Within r2SCAN on HSE06 geometries, Tc on Zr's site in monoclinic ZrO2 (P21/c) (charge -3, spin 1, about C1 symmetry, nucleus: O with 1 Tc at 2.07 Å and 3 Zr at 2.09 to 2.25 Å, 2.07 Å from the atom with the most spin) (remark: this charge is never the stable one; the ground state is unsure) is found to have a ¹⁷O quadrupolar coupling constant CQ of -1.84 MHz and an integrated spin magnetization in the atom's Voronoi volume of 0.068 electrons.

Within r2SCAN on HSE06 geometries, the (In_{Hf}–Zr_{Hf}) defect complex in monoclinic HfO2 (charge +1, spin 1, about C1 symmetry, nucleus: O with 2 Hf at 2.07 to 2.11 Å and 1 O at 2.32 Å, 2.98 Å from the atom with the most spin) is found to have a ¹⁷O quadrupolar coupling constant CQ of -10.0 MHz and an integrated spin magnetization in the atom's Voronoi volume of 0.566 electrons.

Hf on Si's site next to S on O's site in alpha-quartz SiO2 (P3221) (charge +3, spin 1/2, about C1 symmetry, nucleus: O with 2 Si at 1.59 to 1.64 Å, 3.89 Å from the atom with the most spin) was studied in r2SCAN on HSE06 geometries, where its ¹⁷O quadrupolar coupling constant CQ equals -5.45 MHz and its integrated spin magnetization in the atom's Voronoi volume equals 0.004 electrons.

The (Sc_{Mg}–Ti_{Mg}) defect complex in B1 MgO (charge 0, spin 3/2, about C2v symmetry, nucleus: O with 5 Mg at 2.03 to 2.11 Å and 1 Ti at 2.21 Å, 2.21 Å from the atom with the most spin, mean of 2 alike) was studied in r2SCAN on HSE06 geometries, where its ¹⁷O quadrupolar coupling constant CQ equals -0.23 MHz and its integrated spin magnetization in the atom's Voronoi volume equals 0.060 electrons.

The (As_{Ge}–V_{Ge}) defect complex in rutile GeO2 (P42/mnm, no. 136) (charge -2, spin 1/2, about C1 symmetry, nucleus: O with 2 Ge at 1.77 Å, 2.79 Å from the atom with the most spin) was studied in HSE06 hybrid DFT (remark: the sign means little, as η is near 1), where its ¹⁷O quadrupolar coupling constant CQ equals -6.96 MHz and its electric field gradient asymmetry parameter equals 0.91.

Within DD-PBE0 on HSE06 geometries, the (N_{O}–W_{Hf}) defect complex in HfZrO4 (Pc, no. 7) (polar orthorhombic phase, Hf and Zr in alternate (001) planes, charge 0, spin 1/2, on the O site with 2 Hf and 1 Zr at a mean 2.11 Å, about C1 symmetry, nucleus: O with 1 Hf at 2.02 Å and 2 Zr at 2.03 to 2.14 Å, 2.77 Å from the atom with the most spin) (remark: the sign means little, as η is near 1) is found to have a ¹⁷O quadrupolar coupling constant CQ of -0.75 MHz.

The V_{O} defect in rutile (TiO2) (charge 0, spin 1, about C1 symmetry, nucleus: O with 3 Ti at 1.88 to 1.98 Å, 8.35 Å from the atom with the most spin) was studied in HSE06 hybrid DFT (remark: the sign means little, as η is near 1), where its ¹⁷O quadrupolar coupling constant CQ equals 1.22 MHz and its electric field gradient asymmetry parameter equals 0.97.

The Rh_{Al} defect in alpha-Al2O3 (charge +1, spin 1/2, about C1 symmetry, nucleus: O with 3 Al at 1.86 to 2.01 Å and 1 Rh at 1.95 Å, 1.95 Å from the atom with the most spin) was studied in r2SCAN on HSE06 geometries, where its ¹⁷O quadrupolar coupling constant CQ equals -4.67 MHz and its integrated spin magnetization in the atom's Voronoi volume equals 0.066 electrons.